formula; space group; method; result
C10H14O3Se; P-1; r2SCAN+rVV10; "C 2p electron count per atom (filled states) 2.7; VBM-referenced center of mass of the occupied C 2p partial DOS -5.42 eV; H 1s electron count per atom (filled states) 0.7; VBM-referenced center of mass of the occupied H 1s partial DOS -5.50 eV; O 2p electron count per atom (filled states) 4.4; VBM-referenced center of mass of the occupied O 2p partial DOS -4.31 eV"
Co3Fe5; I4/mmm; r2SCAN; "Fe 3d electron count per atom (filled states) 6.7; iron 3d band centre (filled states only, Fermi level at zero) -2.85 eV; Co 3d electron count per atom (filled states) 7.8; cobalt 3d band centre (filled states only, Fermi level at zero) -2.67 eV"
SnNb4Se8; C2/m; r2SCAN+rVV10; "Sn 5s electron count per atom (filled states) 1.9; tin 5s band centre (filled states only, Fermi level at zero) -6.36 eV; Sn 5p electron count per atom (filled states) 1.7; Nb 4d electron count per atom (filled states) 4.2; niobium 4d band centre (filled states only, Fermi level at zero) -2.62 eV; Se 4p electron count per atom (filled states) 4.3"
Ga2In5Sn4; C2/m; r2SCAN; "Ga 4p electron count per atom (filled states) 1.9; gallium 4p band centre (filled states only, Fermi level at zero) -3.94 eV; Sn 5s electron count per atom (filled states) 1.5; tin 5s band centre (filled states only, Fermi level at zero) -6.65 eV; Sn 5p electron count per atom (filled states) 2.3; tin 5p band centre (filled states only, Fermi level at zero) -3.18 eV"
Mn2ZrF8·6H2O; C2/c; r2SCAN+U+rVV10; "H 1s electron count per atom (filled states) 0.3; VBM-referenced center of mass of the occupied H 1s partial DOS -7.91 eV; F 2p electron count per atom (filled states) 5.6; VBM-referenced center of mass of the occupied F 2p partial DOS -4.17 eV"
MoNb14W; Cmmm; r2SCAN; "Nb 4d electron count per atom (filled states) 4.2; niobium 4d band centre (filled states only, Fermi level at zero) -1.72 eV; W 5d electron count per atom (filled states) 4.9; tungsten 5d band centre (filled states only, Fermi level at zero) -1.93 eV; Mo 4d electron count per atom (filled states) 5.3; molybdenum 4d band centre (filled states only, Fermi level at zero) -1.91 eV"
As2Cs4O5; Cm; r2SCAN+rVV10; "O 2p electron count per atom (filled states) 5.1; VBM-referenced center of mass of the occupied O 2p partial DOS -2.43 eV"
Ga5Pd2Y; Immm; r2SCAN; "Ga 4p electron count per atom (filled states) 2.1; gallium 4p band centre (filled states only, Fermi level at zero) -3.99 eV"